Simulation summary

VMoSi4 [Cmme] by DFT-LDA -> average volume per atom 12.7 A^3/atom
MoSSe [#51] by HSE06+D3 -> cell length a 12.85 angstrom, b-axis lattice constant 3.199 angstrom, unit-cell parameter c 5.533 angstrom, D_calc 6.047 g/cc, mean nearest-neighbour distance 2.420 angstrom, avg. interlayer spacing 6.423 angstrom
Hf2Zr2S3O3 [#8] by MS-PBEl -> DOS near EF (about ±0.4 eV) 0.365 states/eV per atom
Fe3CoPtNi [#38] by DFT (PBEsol) -> total magnetic moment per atom 1.70 μB/atom